First-principles data

crystal	symmetry	system	method	remark	mean electron mass [electron masses]	measured
Rb2AgBr7	I4/mmm, #139	-	GGA-PBEsol	-	0.13	-
Tl4SiGeS10	P1	-	GGA-PBEsol	-	0.21	-
C5H8Te3	C2/c, #15	-	HSE06+D3	-	1.03	-
Mg2PdO4	Cmmm, #65	-	LDA	doubtful	0.91	-
palmierite-type Sr3V2O8	-	-	r²SCAN	-	2.21	-
Pb2ZrTiN4	P4mm, #99	-	HSE	-	0.31	-
Rb2TeBr2Cl2I2	C2/m, #12	uniaxial [010] strain of -4.5%	r²SCAN	doubtful	0.48	-
O2ClF	Cc, #9	-	rev-vdW-DF2	doubtful	4.23	-
TlPbBr3	Pnma, #62	-	GGA-PBEsol	-	0.37	-
hexagonal diamond Si	-	applied [11-20]–[0001] shear of +2.25%	GFN1-xTB (tight binding)	doubtful	0.34	unstrained Si (phase not stated): electron mass 0.19 m_e (smallest effective mass)
MgZn5S6	C222	-3% uniaxial strain along [001]	mTASK	-	0.26	-
Ne	Im-3m, #229	biaxially strained by +3% in the (001) plane	HSE06+D3	-	0.76	unstrained Ne (solid, Fm-3m): electron mass 0.5 m_e (from Wannier series of methyl iodide impurity, impurity absorption spectra)
C5H6IN3O2	P212121	at 1 GPa	r2SCAN+D4+SOC	-	5.69	-
CaIn2CdCl6	R3	-	r²SCAN	doubtful	0.95	-
ZnAl2SnN4	Pm, #6	-	GGA-PBEsol	-	0.17	-
C12H24N2Te2	P-1, #2	-	rVV10	-	2.79	-